Simulation summary

DFT (r2SCAN) predicts that RbCdF2Br (space group P4mm) has a static εr of 5.1.
DFT (PBEsol) predicts that the strontium oxide SrO (space group P63/mmc) (starting from the wurtzite structure) has a static εr of 10.3. Experimentally, SrO (phase not stated) has a static permittivity of 13.3 (ceramic, at 1 MHz).